Computed values

[LDA+SOC] Cs2La2SSe3 [P3m1], As substituting for Se (site 2 of 3), 16.7% As (remark: doubtful: the moment doesn't fit the electron count, so bands are partly filled on this k-mesh): calculated widest band gap in the vicinity of the Fermi level = 0.932 eV, calculated HOMO-LUMO gap = 0.000 eV
[PET-OMat-S (machine-learned potential)] BaAu2Al3(110) surface [#12], 12.5 Å thick film: γ_surf = 0.76 J/m^2
[HSE06+D3] AlGeTe3 [#162], 2D sheet, thickness 1 layer: calculated direct gap E_g,dir = 2.034 eV, reciprocal of the direction-averaged inverse hole effective mass = 0.230 m_e
[r²SCAN+SOC] Cd2OS(110) surface [#36], 3.5 Å thick film: electron affinity (EA) = 3.84 eV
[GGA-PBEsol] Mg2Au3Bi [P4/mmm], (110) surface, 9.4 Å film: γ_surf = 0.72 J/m^2
[r²SCAN] Hf5Co4Zn(110) surface [#123], 8.9 Å thick film (remark: doubtful): work function = 4.11 eV
[HSE12] MgSc4Ag [#123]: N(E) within ~0.2 eV of E_F = 0.827 states/eV per atom
[r²SCAN] ThPt2(100) surface [#139], 6.2 Å thick film (remark: doubtful): N(E) within ~0.2 eV of E_F = 0.384 states/eV per atom
[GGA-PBEsol] CuCoNiS4 [#74], Co_Ni^{×}, 28-atom supercell, referenced to the pure elements: defect formation energy = -0.39 eV
[r²SCAN] LaAuAsH [#156]: reciprocal of the direction-averaged inverse hole effective mass = 0.176 m_e
[HSE] RhGaSe3, 2D sheet: calculated widest band gap in the vicinity of the Fermi level = 1.626 eV, calculated HOMO-LUMO gap = 1.626 eV
[GGA-PBEsol] LaNiSb2 [P4/nmm]: N(E) within ~0.4 eV of E_F = 0.629 states/eV per atom